## CoPt2Ni3Si6 (P4mm), -0.5% biaxial strain in the (001) plane
LDA (VWN) results
near-Fermi-level density of states (DOS, window half-width ≈ 0.4 eV): 0.286 states/eV per atom

## NbSSe (P$\bar{3}$m1), P-3m1 order with 15% unlike pairs
PBE+D3(BJ) results
remark: doubtful
near-Fermi-level density of states (DOS, window half-width ≈ 0.4 eV): 0.704 states/eV per atom